First-principles data

Calculations on NiMnTe3 [R-3] with DFT (r2SCAN) yield a quadrupole coupling size (Mn) of 6.07 MHz, a highest NQR line (Mn) of 1.82 MHz, a field gradient Vzz (Te) of -22.9 ×10²¹ V/m² and a field gradient's asymmetry (Te) of 0.30.
Calculations on orthorhombic barium strontium tin oxide (Ba2SrSnO) [Imma] with r2SCAN+rVV10 yield a quadrupole coupling size (O) of 1.32 MHz and a highest NQR line (O) of 0.397 MHz.
With DFT (r2SCAN), we obtain for orthorhombic Zr3NiIr2GaAl2 [Amm2] a quadrupole coupling size (Ga) of 11.4 MHz, a highest NQR line (Ga) of 6.25 MHz, a field gradient Vzz (Al) of 0.83 ×10²¹ V/m², a field gradient's asymmetry (Al) of 0.83, a quadrupole coupling size (Al) of 2.95 MHz and a highest NQR line (Al) of 0.801 MHz.
With r2SCAN+rVV10, we obtain for monoclinic MgAs2S4 [C2/m] a quadrupole coupling size (As) of 139 MHz and a highest NQR line (As) of 69.8 MHz.
Calculations on ZnSb2O6 [P-31m] with DFT (r2SCAN) yield a quadrupole coupling size (Sb) of 82.5 MHz, a highest NQR line (Sb) of 24.7 MHz, a field gradient Vzz (O) of -11.6 ×10²¹ V/m², a field gradient's asymmetry (O) of 0.27, a quadrupole coupling size (O) of 7.16 MHz and a highest NQR line (O) of 2.12 MHz.
Calculations on Ba4ZrTi3O12 [I4mm] with DFT (r2SCAN) yield a quadrupole coupling size (Zr) of 9.99 MHz and a highest NQR line (Zr) of 3.00 MHz.
Calculations on orthorhombic zirconium niobium boride (ZrNbB4) [Immm] with DFT (r2SCAN) yield a quadrupole coupling size (Nb) of 35.2 MHz, a highest NQR line (Nb) of 5.87 MHz, a field gradient Vzz (B) of 0.22 ×10²¹ V/m², a field gradient's asymmetry (B) of 0.91, a quadrupole coupling size (B) of 0.215 MHz and a highest NQR line (B) of 0.122 MHz.
Calculations on Tl2ZrI4Cl2 [C2/m] with r2SCAN+rVV10 yield a quadrupole coupling size (Cl) of 5.95 MHz and a highest NQR line (Cl) of 3.04 MHz.